DFT results

Compound & Symmetry & Case & Theory & Enthalpy of formation [eV per atom] \\
\hline
rhombohedral CrFe$_{3}$O$_{6}$ & R3 & - & r2SCAN+U & -1.86 \\
Gd2MnCl & P63/mmc & - & PBE & -0.70 \\
cubic OSeTi & P2$_{1}$3 & - & r2SCAN+rVV10 & -2.19 \\
monoclinic lithium holmium tetrafluoride & P2/m & - & r2SCAN+rVV10 & -4.05 \\
cubic NbTc$_{3}$ & Fm-3m & - & r²SCAN & -0.02 \\
Sc3CNCl2 & P3m1 & - & r2SCAN+rVV10 & -1.88 \\
ZrOsP & Pnma & - & PBE & -0.95 \\
Na2In2GeS6 & Fdd2 & - & r2SCAN+rVV10 & -0.90 \\
trigonal BaF$_{6}$Ni$_{2}$ & P-31m & - & r2SCAN+rVV10 & -2.91 \\
hexagonal AuBi$_{2}$Lu$_{3}$Tm$_{3}$ & P-62m & - & r²SCAN & -0.67 \\
triclinic AgC$_{2}$KO$_{5}$ & P1 & - & r²SCAN & -1.34 \\
Y2NiIr6 & R-3m & - & r²SCAN & -0.57 \\
orthorhombic Au$_{2}$BaSb$_{2}$Yb$_{2}$ & Immm & NSP calculation & PBE & -0.87 \\
cubic Cs$_{2}$CuF$_{6}$Tl & Fm-3m & - & r²SCAN & -2.38 \\
orthorhombic NiSiY & Pnma & - & PBEsol & -0.88 \\
triclinic MoNaSe$_{2}$ & P-1 & - & r²SCAN & -0.83 \\